Calculated properties

| Formula | Symmetry | System | Method | Calculated energy band gap [eV] |
|---|---|---|---|---|
| HfMoSe4 | P-3m1, no. 164 | - | HISS | 0.00 |
| Na4BaAs2 | R-3m, no. 166 | +3% biaxial strain in the (10-10) plane | PBEsol+D3 | 0.32 |
| Mg2CdHgTe4 | I-4, no. 82 | +1.5% biaxial strain in the (001) plane | WC | 1.09 |
| C14H16Ag2N6O8 | P-1 | at 2 GPa | HSE06+D3(BJ) | 4.08 |
| ilmenite-type ZnSiO3 | R-3 | +1.2% uniaxial strain along [0001] | SOGGA | 3.78 |
| Ag5Se2Cl | C2/m, no. 12 | +1.6% biaxial strain in the (001) plane | HSE06 | 1.51 |
| Cr4Zn2CAs | P-3m1, no. 164 | - | LDA | 0.00 |
| double perovskite Cs2NaScCl6 | Fm-3m | - | r2SCANh | 5.28 |